Calculated properties

We ran DFT (LDA) on a 2D sheet of MnBiSbTe₄ and found that its ionization potential is 4.66 eV.
We ran DFT-PBE on the (11-20) surface of TaNbC2 (P-6m2) (6.2 Å film) and found that its near-Fermi-level density of states (DOS, window half-width ≈ 0.2 eV) is 0.613 states/eV per atom.
We ran MACE-MPA-0 (machine-learned potential) on ZrMo2N3 (Cmc21) and found that its lowest q = 0 optical phonon frequency ν_opt (minus sign if imaginary) is 97.69 cm-1.
When YSc₂AlN₄ (Cmmm) is calculated with PET-OMat-S (machine-learned potential), the mean atomic volume is 11.6 Å3/atom.
When a Sb_As (q = 0) center in BiSbAs₂O₁₀ (P1̄) (28-atom supercell, referenced to the pure elements) is calculated with DFT-PBEsol, the energy of formation is 0.54 eV.
We ran DFT (LDA) on the (11-20) surface of RuWN2 (P3m1) (5.6 Å film) and found that its work function Φ is 4.59 eV.
We ran DFT-PBEsol on InGaS2 (R3m) and found that its electron band mass is 0.17 mₑ.
When MgCu₂Sn (P6₃/mmc) is calculated with DFT-PBE, the near-Fermi-level density of states (DOS, window half-width ≈ 0.4 eV) is 0.280 states/eV per atom.